DFT results

BeAl$_2$S$_4$ (space group I$\bar{4}$), temperature: 600, bands: hse06, carriers: holes, doping: 19; derived from AMSET without the carriers' screening of phonons (r2SCAN's bands fitted to HSE06's, with spin-orbit coupling), and from the phonons' Boltzmann equation (r2SCAN); peak figure of merit with holes at 600 K for the lattice scaled from 300 K 0.060
half-Heusler TiPdSn (space group F$\bar{4}$3m); derived from AMSET without the carriers' screening of phonons (r2SCAN's bands fitted to HSE06's, with spin-orbit coupling), and from the phonons' Boltzmann equation (r2SCAN); peak figure of merit with holes at 600 K for the lattice scaled from 300 K 0.548
LiCuIn$_2$Te$_4$ (space group I$\bar{4}$); derived from AMSET without the carriers' screening of phonons (r2SCAN's bands fitted to HSE06's, with spin-orbit coupling), and from the phonons' Boltzmann equation (r2SCAN+rVV10); peak figure of merit with holes at 600 K for the lattice scaled from 300 K 0.335
CaCd2S3 (space group Imm2); derived from AMSET without the carriers' screening of phonons (r2SCAN's bands fitted to HSE06's, with spin-orbit coupling), and from the phonons' Boltzmann equation (r2SCAN+rVV10); peak figure of merit with holes at 600 K for the lattice scaled from 300 K 0.185
NaSbI$_4$ (space group C2/m); derived from AMSET without the carriers' screening of phonons (r2SCAN's bands fitted to HSE06's, with spin-orbit coupling), and from the phonons' Boltzmann equation (r2SCAN+rVV10); peak figure of merit with holes at 600 K for the lattice scaled from 300 K 0.218
AgAlGeSe4 (space group I-4); derived from AMSET without the carriers' screening of phonons (r2SCAN's bands fitted to HSE06's, with spin-orbit coupling), and from the phonons' Boltzmann equation (r2SCAN); peak figure of merit with holes at 600 K for the lattice scaled from 300 K 0.68
Cu$_2$CdSiTe$_2$S$_2$ (space group C2); derived from AMSET without the carriers' screening of phonons (r2SCAN's bands fitted to HSE06's, with spin-orbit coupling), and from the phonons' Boltzmann equation (r2SCAN); peak figure of merit with holes at 600 K for the lattice scaled from 300 K 0.323
Li2HgSiTe4 (space group I-42m); derived from AMSET without the carriers' screening of phonons (r2SCAN's bands fitted to HSE06's, with spin-orbit coupling), and from the phonons' Boltzmann equation (r2SCAN+rVV10); peak figure of merit with holes at 600 K for the lattice scaled from 300 K 0.471
RbBiTe$_2$ (space group R$\bar{3}$m); derived from AMSET without the carriers' screening of phonons (r2SCAN's bands fitted to HSE06's, with spin-orbit coupling), and from the phonons' Boltzmann equation (r2SCAN+rVV10); peak figure of merit with holes at 600 K for the lattice scaled from 300 K 0.349
Ga$_4$Te$_3$ (space group Pnnm); derived from AMSET without the carriers' screening of phonons (r2SCAN's bands fitted to HSE06's, with spin-orbit coupling), and from the phonons' Boltzmann equation (r2SCAN+rVV10); peak figure of merit with holes at 600 K for the lattice scaled from 300 K 0.56
HfSnTe4 (space group Cmc21); derived from AMSET without the carriers' screening of phonons (r2SCAN's bands fitted to HSE06's, with spin-orbit coupling), and from the phonons' Boltzmann equation (r2SCAN+rVV10); peak figure of merit with holes at 600 K for the lattice scaled from 300 K 0.405
Au₃K₂RbP₂ (space group R3̄m); derived from AMSET without the carriers' screening of phonons (r2SCAN's bands fitted to HSE06's, with spin-orbit coupling), and from the phonons' Boltzmann equation (r2SCAN+rVV10); peak figure of merit with holes at 600 K for the lattice scaled from 300 K 0.68